Simulation summary

Task: estimate the r2SCAN result for the (10-10) surface of HfNbC2 (R-3m) (3.7 Å film).
Answer: density of electronic states g(E) within roughly 0.2 eV on either side of the Fermi level 0.279 states/eV per atom

Q: What does LDA give for the (001) surface of Cu2Sb (P4/nmm) (6.2 Å film) (remark: doubtful)?
A: The density of electronic states g(E) within roughly 0.2 eV on either side of the Fermi level is 0.363 states/eV per atom.